First-principles data

| Compound | Space group | Theory | Remark | ω_max(Γ) [cm⁻¹] |
|---|---|---|---|---|
| LiClO2 | C2/m, #12 | r2SCAN+rVV10 | without LO-TO splitting | 879 |